DFT results

compound  symmetry  system  functional  remark  result
bismuth sulfide bromide (BiSBr)  #11  sheet, 3 layers  r2SCAN+D3(BJ)  -  electron affinity (EA) 4.86 eV
IrPd3  I4/mmm  (100) surface, 5.8 Å film  PBEsol  -  electronic density of states near the Fermi level (within about 0.2 eV) 1.861 states/eV per atom
Ge1 Ir1 Mg1 (100)  #129  12.2 Å film  HSE06  -  vacuum work function 4.36 eV
Sr2HfTe4  Pbam  (010) surface, 13.1 Å film  PBEsol  -  VBM depth below vacuum 4.47 eV
Pt2 Ru1  #139  neutral V$_{Ru}$ center, 27-atom cell, Ru-rich  r2SCAN+SOC  -  E$_{f}$ 0.63 eV
Hf4 Mo1 Pd1 (110)  #123  4.7 Å film  PBEsol  -  surface formation energy 1.94 J/m^2
AuCu2NiSn2  C2/m  (100) surface, 6.5 Å film  r2SCAN  doubtful  electronic density of states near the Fermi level (within about 0.2 eV) 0.599 states/eV per atom
C1 Hf1 N1 Ti1 (110)  #123  4.4 Å film  PBEsol  -  calculated band-gap energy 0.00 eV
Ca2 Ge3 Pd4 Sn1  #21  Al$_{Ge}$ center (4-fold site), 1 in 9  PBEsol  -  electronic density of states near the Fermi level (within about 0.4 eV) 0.465 states/eV per atom
Ca1 Sr2  #139  -  r2SCAN  doubtful  ⟨v$_{F}$⟩ 3.472 10⁵ m/s
Co1 Pt2  #139  Ni$_{Pt}$ center, 1 in 18  PBEsol  -  ΔE$_{sub}$ 0.13 eV
Al5 Ir4 Rh1  #123  -  PBEsol  -  formation energy from the elements -0.98 eV atom⁻¹